Calculated properties

DFT-r2SCAN run on LiCoNiSn (No. 216) finished: mass density = 7.57 g/cm³, energy above the convex hull of competing phases = 134 meV per atom, cohesive energy (E_coh) = 3.66 eV per atom, DOS at E_F = 0.26 per eV per atom
DFT-r2SCAN run on Mn₂NbSn (No. 216) finished: E_form = 0.02 eV per atom